r2SCAN meta-GGA gives the F_{O}-Sn_{Si} complex in alpha-quartz SiO₂ (defect charge of +1) (remark: such values missed their lab check) an initial-state Si 2p binding-energy shift from the perfect crystal (one atom 3.4 Å from the defect's centre) of 0.68 eV, an initial-state O 1s binding-energy shift from the perfect crystal (one atom 3.4 Å from the defect's centre) of 0.73 eV, an initial-state O 1s binding-energy shift from the perfect crystal (one atom 3.5 Å from the defect's centre) of 2.84 eV, an initial-state O 1s binding-energy shift from the perfect crystal (one atom 3.7 Å from the defect's centre) of 0.74 eV, an initial-state O 1s binding-energy shift from the perfect crystal (one atom 4.1 Å from the defect's centre, the lower in value of 2 sorts there) of 0.75 eV and an initial-state O 1s binding-energy shift from the perfect crystal (one atom 4.1 Å from the defect's centre, the higher in value of 2 sorts there) of 1.31 eV.